Calculated properties

Formula, Space group, Functional, Result
Mn4Fe3Sb3, Amm2, r²SCAN+rVV10, ρ_calc 7.37 g/cm3; formation energy ΔEcp relative to the most competing phases 73 meV atom⁻¹; atomization energy per atom 3.78 eV per atom; electronic DOS g(EF) 0.51 per eV per atom
Li4NbO5, "P1, triclinic", r2SCAN meta-GGA, ρ_calc 3.56 g/cm3; formation energy ΔEcp relative to the most competing phases 48 meV atom⁻¹; atomization energy per atom 5.06 eV per atom
Cs2CI, I-42d, r2SCAN meta-GGA, ρ_calc 3.95 g/cm3; formation energy ΔEcp relative to the most competing phases 125 meV atom⁻¹; atomization energy per atom 3.35 eV per atom
Mn2PdGa, P4/nmm, r2SCAN meta-GGA, ρ_calc 8.18 g/cm3; formation energy ΔEcp relative to the most competing phases -2 meV atom⁻¹; electronic DOS g(EF) 0.34 per eV per atom
GdNbSiN4, P21/c, r²SCAN+rVV10, ρ_calc 6.62 g/cm3; formation energy ΔEcp relative to the most competing phases 147 meV atom⁻¹; atomization energy per atom 6.36 eV per atom
NbGa3B2, "Pm, monoclinic", r2SCAN meta-GGA, ρ_calc 6.54 g/cm3; formation energy ΔEcp relative to the most competing phases 74 meV atom⁻¹; atomization energy per atom 4.86 eV per atom; electronic DOS g(EF) 0.31 per eV per atom
TiCO3, "P2_1, monoclinic", r²SCAN+U+rVV10, ρ_calc 3.13 g/cm3; formation energy ΔEcp relative to the most competing phases 45 meV atom⁻¹; electronic DOS g(EF) 0.02 per eV per atom
TaMnSi2, "Pnma, orthorhombic", r2SCAN meta-GGA, ρ_calc 9.18 g/cm3; formation energy ΔEcp relative to the most competing phases 23 meV atom⁻¹; atomization energy per atom 5.58 eV per atom; electronic DOS g(EF) 0.45 per eV per atom
Ga2CrO5, "P2/m, monoclinic", r²SCAN+U, ρ_calc 5.32 g/cm3; formation energy ΔEcp relative to the most competing phases 26 meV atom⁻¹; electronic DOS g(EF) 0.06 per eV per atom
WCo6Ge, "Fm-3m, cubic", r2SCAN meta-GGA, ρ_calc 11.14 g/cm3; formation energy ΔEcp relative to the most competing phases 206 meV atom⁻¹; atomization energy per atom 4.85 eV per atom; electronic DOS g(EF) 0.95 per eV per atom
MgIrO4, "Pnc2, orthorhombic", r2SCAN meta-GGA, ρ_calc 7.28 g/cm3; formation energy ΔEcp relative to the most competing phases 53 meV atom⁻¹; atomization energy per atom 4.82 eV per atom
TiPd3Si3, P21/m, r2SCAN meta-GGA, ρ_calc 7.09 g/cm3; formation energy ΔEcp relative to the most competing phases 153 meV atom⁻¹; atomization energy per atom 4.94 eV per atom; electronic DOS g(EF) 0.33 per eV per atom